| Formula | Case | Functional | Remark | O 1s BE shift (initial state only) vs. mean O BE of the defect-free film [eV] | Initial-state ΔBE(O 1s) vs. the same atom without the defect [eV] |
|---|---|---|---|---|---|
| amorphous Ga-Zn mixed oxide with a molar Ga-to-Zn ratio of 5:1 | O atom (bonded to 3 Ga; 3.43 Å from the defect) at interstitial H (charge -1; as a hydroxyl; nearest metals Ga at 2.4 Å, Zn at 2.5 Å, Zn at 2.5 Å, Ga at 2.6 Å and Ga at 2.7 Å) | DFT (r2SCAN) | not checked against measurements; a learned potential made the glass; metals trap two of the electrons; includes a lasting rearrangement of the glass; without the cell's charged background, about 0.2 eV higher per unit of positive charge; with the core hole its sign may differ | 0.09 | -0.42 |
| amorphous In-Ga mixed oxide with a molar In-to-Ga ratio of 2:1 | O atom (of a hydroxyl; neighbours Ga at 2.18 Å (which has 6 O), In at 2.22 Å (5 O), In at 2.45 Å (6 O); H at 0.967 Å; 0.97 Å from the defect) at an O vacancy holding two H (charge +2; as one H on metal and a hydroxyl; the missing O was bonded to 2 In and 1 Ga; nearest metals Ga at 1.9 Å, In at 2.2 Å, In at 2.2 Å, In at 3.4 Å and In at 3.7 Å) | DFT (r2SCAN) | not checked against measurements; a learned potential made the glass; without the cell's charged background, about 0.2 eV higher per unit of positive charge; with the core hole its sign may differ | 1.06 | 1.51 |
| amorphous In-Ga-Zn oxide (In:Ga:Zn = 3:1:1) | O atom (bonded to 1 In, 1 Ga and 2 Zn; 2.93 Å from the defect) at an O vacancy with one H 4.0 Å away (charge -1; as H on metal; the missing O was bonded to 2 In and 2 Zn; the metals nearest to the vacant site are Ga at 1.6 Å, In at 1.6 Å, Zn at 2.1 Å, Ga at 3.2 Å and Zn at 3.4 Å) | DFT (r2SCAN) | not checked against measurements; a learned potential made the glass; it may ionize in a larger cell; metals trap two of the electrons, and in HSE06 such forms are almost never as stable as charge +1; without the cell's charged background, about 0.2 eV higher per unit of positive charge; with the core hole its sign may differ | -0.22 | -0.57 |
| amorphous Ga-Zn mixed oxide with a molar Ga-to-Zn ratio of 2:1 | O atom (bonded to 2 Ga and 1 Zn; 3.46 Å from the defect) at interstitial H (charge -1; as H on metal; nearest metals Ga at 1.6 Å, Zn at 1.8 Å, Ga at 2.9 Å, Ga at 3.2 Å and Zn at 3.2 Å) | DFT (r2SCAN) | not checked against measurements; a learned potential made the glass; usually not the lowest form at this charge; without the cell's charged background, about 0.2 eV higher per unit of positive charge; with the core hole its sign may differ | -0.53 | 0.00 |
| amorphous In-Zn mixed oxide with a molar In-to-Zn ratio of 1:3 | O atom (bonded to 3 In and 1 Zn; 3.11 Å from the defect) at an O vacancy (charge +2; the missing O was bonded to 1 In and 3 Zn; nearest metals Zn at 2.1 Å, Zn at 2.1 Å, In at 2.5 Å, Zn at 2.8 Å and In at 3.3 Å) | DFT (r2SCAN) | not checked against measurements; a learned potential made the glass; without the cell's charged background, about 0.2 eV higher per unit of positive charge; with the core hole its sign may differ | 0.50 | 0.21 |
| amorphous In-Zn oxide (In:Zn = 1:5) | O atom (bonded to 1 In and 3 Zn; 2.70 Å from the defect) at interstitial H (charge +1; as a hydroxyl; nearest metals Zn at 2.4 Å, Zn at 2.4 Å, Zn at 2.5 Å, In at 2.7 Å and Zn at 2.7 Å) | DFT (r2SCAN) | not checked against measurements; a learned potential made the glass; without the cell's charged background, about 0.2 eV higher per unit of positive charge; with the core hole its sign may differ | 0.31 | 0.42 |
| amorphous phase of In-Ga-Zn-O with 2:1:3 cation stoichiometry | O atom (bonded to 2 In and 2 Zn; 2.72 Å from the defect) at an O vacancy (charge +2; the missing O was bonded to 2 In and 2 Zn; nearest metals Zn at 2.1 Å, In at 2.3 Å, In at 2.3 Å, Zn at 2.4 Å and Zn at 3.5 Å) | DFT (r2SCAN) | not checked against measurements; a learned potential made the glass; without the cell's charged background, about 0.2 eV higher per unit of positive charge; with the core hole its sign may differ | -0.06 | 0.19 |
| low-density a-InGaZnO₄ (ρ = 5.24 g/cm³) | O atom (bonded to 2 In and 2 Ga; 3.74 Å from the defect) at an O vacancy with one H 2.4 Å away (charge -1; as H on metal; the missing O was bonded to 1 Ga and 2 Zn; the metals nearest to the vacant site are Zn at 1.5 Å, Ga at 1.6 Å, Zn at 1.6 Å, Zn at 3.5 Å and Ga at 3.6 Å) | DFT (r2SCAN) | not checked against measurements; a learned potential made the glass; metals trap two of the electrons, and in HSE06 such forms are almost never as stable as charge +1; without the cell's charged background, about 0.2 eV higher per unit of positive charge; with the core hole its sign may differ | 0.16 | -0.04 |
| amorphous In-Ga-Zn oxide (In:Ga:Zn = 2:1:2) | O atom (bonded to 2 In, 1 Ga and 1 Zn; 2.64 Å from the defect) at an O vacancy (charge 0; the missing O was bonded to 2 In and 2 Ga; nearest metals In at 1.9 Å, Ga at 2.1 Å, Ga at 2.2 Å, In at 2.4 Å and Zn at 2.9 Å) | DFT (r2SCAN) | not checked against measurements; a learned potential made the glass; it may ionize in a larger cell; with the core hole its sign may differ | 0.98 | 0.30 |
| amorphous In-Ga-Zn oxide (In:Ga:Zn = 2:1:1) | O atom (bonded to 2 In and 1 Ga; 3.60 Å from the defect) at an O vacancy with one H 2.1 Å away (charge -1; as H on metal; the missing O was bonded to 2 In and 1 Ga; the metals nearest to the vacant site are Ga at 1.5 Å, In at 1.7 Å, In at 2.3 Å, Ga at 3.8 Å and In at 3.9 Å) | DFT (r2SCAN) | not checked against measurements; a learned potential made the glass; metals trap two of the electrons, and in HSE06 such forms are almost never as stable as charge +1; without the cell's charged background, about 0.2 eV higher per unit of positive charge; with the core hole its sign may differ | 0.11 | 0.02 |
| amorphous phase of In-Ga-Zn-O with 1:1:2 cation stoichiometry | O atom (bonded to 1 In and 3 Zn; 2.50 Å from the defect) at interstitial H (charge -1; as H on metal; nearest metals Zn at 1.8 Å, Zn at 1.8 Å, Zn at 2.5 Å, Zn at 2.7 Å and In at 3.0 Å) | DFT (r2SCAN) | not checked against measurements; a learned potential made the glass; usually not the lowest form at this charge; without the cell's charged background, about 0.2 eV higher per unit of positive charge; with the core hole its sign may differ | 0.21 | -0.32 |
| amorphous In-Zn mixed oxide with a molar In-to-Zn ratio of 1:2 | O atom (bonded to 2 In and 2 Zn; 3.63 Å from the defect) at an O vacancy (charge +2; the missing O was bonded to 1 In and 3 Zn; nearest metals Zn at 1.9 Å, Zn at 2.3 Å, In at 2.3 Å, Zn at 2.6 Å and Zn at 2.9 Å) | DFT (r2SCAN) | not checked against measurements; a learned potential made the glass; without the cell's charged background, about 0.2 eV higher per unit of positive charge; with the core hole its sign may differ | 0.37 | 0.13 |